Calculated properties

Bi₂S₂Se (space group Immm) | PET-OMat-S (machine-learned potential) (remark: without LO-TO splitting) | highest optical phonon frequency at Γ: 215 cm⁻¹
AuPd₄In (space group Cmmm) | PET-OMat-S (machine-learned potential) (remark: without LO-TO splitting) | highest optical phonon frequency at Γ: 180 cm⁻¹
SrTaBiO₆ (space group P312) | GGA-PBEsol (remark: without LO-TO splitting) | highest optical phonon frequency at Γ: 696 cm⁻¹
Hf₃V₃GeSi₂ (space group P-62m) | PET-OMat-S (machine-learned potential) (remark: without LO-TO splitting) | highest optical phonon frequency at Γ: 352 cm⁻¹